formula  space group  theory  per-atom electron population of the occupied Fe(3d) states  occupied Fe 3d band centre relative to E_F [eV]  per-atom electron population of the occupied Ni(3d) states  occupied Ni 3d band centre relative to E_F [eV]  per-atom electron population of the occupied Ru(4d) states  occupied Ru 4d band centre relative to E_F [eV]
AlRuNiFe  No. 216  r2SCAN  6.5  -3.84  8.8  -2.74  7.7  -2.99